Task: estimate the optB88-vdW//r2SCAN+rVV10 result for the reaction Hf(NMe2)4 → Hf(NMe2)3* + NMe2* (Hf(NMe2)4 = tetrakis(dimethylamido)hafnium) at a full inhibitor layer of hexanethiol (bound by HexSH → C6H13S* + ½ H2; 6.1 per nm²), less one molecule per cell, on clean Cu(111) (lateral cell area: 1.48 nm²) (remark: not checked against measurements; a surface atom is drawn up, over an unknown barrier; from a constrained structure, not a true saddle; its electronic state is in doubt).
Answer: apparent activation energy relative to the separated reactants 3.22 eV and activation barrier relative to the adsorbed state 4.03 eV

Task: estimate the r²SCAN result for a vacant O site with NH introduced, near the interface of amorphous SiO2 on amorphous InGaZnO4 (within non-crystalline InGaZnO4, 1.2 Å from interface no. 2) (remark: one site in one model; shallow levels aren't counted).
Answer: stable charge q between the valence and conduction band edges of a-InGaZnO4 0.00 e

Q: What does r2SCAN+rVV10 give for formerly bare c-TaN(100) after exchanging 5.2 N per nm² for F at 3 F per N (lateral cell area of 0.77 nm²) (remark: a rebuilt layer, which a real surface needn't reach; r2SCAN+rVV10's magnetism here may be an artefact; the slab may be too thin; the starting surface has a lower form)?
A: The n_bb,broken per simulation cell is 12.

Q: What does LDA give for polar orthorhombic (Pca21) Hf0.5Zr0.5O2 with Gd on 6.25% of the cation sites and compensating vacancies on 1.56% of the O sites ((111) film at -2% biaxial strain, one quasi-random Hf15Zr15Gd2O63 cell) (remark: not checked against measurements)?
A: The cell parameter a is 5.162 Å, the b is 4.984 Å and the lattice constant c is 5.026 Å.

Task: estimate the PBEsol on r2SCAN geometries result for an additional tantalum atom in the amorphous TiSi matrix (inserted into the largest voids, then relaxed, average over sites) (remark: not checked against measurements; a learned potential made the glass).
Answer: dissolution energy relative to bulk Ta -0.05 eV

Task: estimate the r²SCAN result for an O atom (neighbours Ga at 1.96 Å (which has 5 O), Zn at 2.04 Å (4 O), Zn at 2.10 Å (5 O), In at 2.17 Å (6 O); 2.57 Å from the defect) at interstitial H (charge 0; as H on metal; nearest metals Zn at 1.7 Å, Zn at 1.8 Å, Ga at 2.9 Å, Zn at 3.4 Å and Zn at 3.5 Å) in amorphous InGaZnO4 (cooled at 3 K/ps) (remark: a learned potential made the glass; this form is never the stable one in HSE06).
Answer: N_s↑ − N_s↓ in the atom's PAW sphere 0.002 electrons and atomic p spin population (PAW sphere) 0.056 electrons

Q: What does r2SCAN+rVV10 give for a surface N atom (bonded to H and Si, and to Si of the adsorbate; level with the adsorbate-free surface's top heavy atom) beside the adsorbed product of the step N-H* + SiMe3(NMe2) → N-SiMe3* + HNMe2 on α-cristobalite SiO2(101) with 4.9 NH2 per nm² (coverage 0.61 per nm²) (remark: one of several forms of this termination; the surface is metastable, as it has a lower form; the product may have lower forms)?
A: The length of the N–H bond is 1.02 Å, the length of the N–Si bond is 1.70 Å and the d(N–Si_ads) is 1.74 Å.

Task: estimate the rev-vdW-DF2//r2SCAN+rVV10 result for initially bare Ru(0001), after adsorbing 7.9 S per nm² (0.76 nm² cell) (remark: r2SCAN+rVV10 missed its lab check on level shifts).
Answer: WF 5.19 eV and change in work function from the unmodified surface -0.04 eV

Q: What does r²SCAN give for the fluorine–vacancy complex (F_{O}–V_{O}) in baddeleyite-type hafnium dioxide (O sites: CN = 4 to Hf, d_avg = 2.20 Å, and CN = 3 to Hf, d_avg = 2.08 Å, M = 1 μB (q = +2), 0 μB (q = +1), metastable at q = +2) (remark: the pair isn't bound at some charges; such values missed their lab check)?
A: The emission FWHM at 0 K for electron capture in charge state +2 is 0.47 eV.

Task: estimate the RPBE result for Rh-site P at the [1-10] symmetric tilt Σ3 (112) grain boundary in CsCl-type RhAl (0.87 nm² per solute atom) (remark: not checked against measurements).
Answer: change in ideal work of separation per segregant atom, Rice-Wang thermodynamic model, segregant at its most favourable site on either fracture surface (negative if embrittling) -2.35 eV

Q: What does r²SCAN give for an O atom (neighbours In at 2.04 Å (which has 5 O), In at 2.08 Å (5 O), In at 2.11 Å (5 O)) in amorphous mixed oxide of indium, gallium and zinc in the atomic proportions 4:1:1 (defect-free, melt-quenched sample 2) (remark: not checked against measurements; a learned potential made the glass)?
A: The O 1s binding energy shift in the initial-state approximation, relative to the O mean in the pristine film is -0.13 eV.

Task: estimate the GGA-PBEsol result for N on O's site in a stack of amorphous HfO2 between Ti3AlC(001) electrodes (1.6 angstrom from the electrode's outer atomic plane at interface no. 1, bonding partners 1 Al and 2 Hf, 7.2×10¹³ per square centimetre) (remark: one site in one model; not checked against measurements).
Answer: E_f at the electrode's E_F (N2 and O2 molecule references) 2.75 eV

Task: estimate the r²SCAN result for Ti-for-Al substitution at the (112)[1-10] symmetric tilt grain boundary in the θ phase CuAl2 (preferred segregation site, areal solute density 1/0.83 nm⁻²).
Answer: minimum Ti-Cu distance from the solute 2.69 Å, minimum Ti-Al distance from the solute 2.72 Å, atomic magnetic moment of the Ti solute, Hirshfeld partitioning 0.00 Bohr magnetons and atomic volume of the Ti solute (Voronoi) 15.9 Å³

Task: estimate the optB88-vdW//rev-vdW-DF2 result for NO adsorbed on Si-terminated CoSi2(111) precovered with 2.7 Co per nm² (simulation cell of 1.12 nm² in the surface plane) (remark: the same calculation in rev-vdW-DF2 missed its lab check on clean surfaces; the program warned about an electronic state).
Answer: E_ad (negative = bound) -2.83 eV and ΔΔE_ads vs. clean surface (positive = weaker binding) -1.10 eV

Q: What does r2SCAN+rVV10//rev-vdW-DF2 give for AlI3/NiAl(110) with mixed Al/Ni termination (remark: the same calculation in rev-vdW-DF2 missed its lab check on binding energies)?
A: The harmonic Gibbs free energy of adsorption at 10 Pa and 200 °C is -0.89 eV, the harmonic Gibbs free energy of adsorption at 10 Pa and 300 °C is -0.63 eV and the harmonic Gibbs free energy of adsorption at 10 Pa and 400 °C is -0.37 eV.

Q: What does r²SCAN give for Mo (bcc) sigma-5 (310)[001] symmetric tilt boundary containing Hf (0.78 nm² per solute atom) (remark: only its sign was checked against measurements)?
A: The change in ideal work of separation per segregant atom, Rice-Wang thermodynamic model, segregant at its most favourable site on either fracture surface (negative if embrittling) is -0.56 eV and the change in the Griffith work of interfacial separation due to the solute (most stable site on either fracture surface) is -0.11 J/m2.